Calculations on trigonal Ag2AuSn (P3m1, no. 156) with SCAN (remark: doubtful) yield a DOS within ~0.2 eV of EF of 0.294 states/eV per atom and a Fermi-surface average of vF of 11.04 10⁵ m/s.
Calculations on orthorhombic ordered Zr0.5Ti0.5Ge (Amm2, no. 38) (under biaxial strain of -2% in the (001) plane) with RPBE yield a DOS within ~0.2 eV of EF of 0.365 states/eV per atom.
With LAK, we obtain for cubic TbAg2Ga (Fm-3m, no. 225) a DOS within ~0.2 eV of EF of 0.295 states/eV per atom, a Fermi-surface average of vF of 7.034 10⁵ m/s, an electron spin polarization in an energy window around EF of -12.34 % and a largest atomic spin magnetic moment of 5.824 μ_B.
Calculations on trigonal CdGe2Te3 (P-3m1, no. 164) with DFT (PBE) (remark: doubtful) yield a DOS within ~0.2 eV of EF of 0.095 states/eV per atom.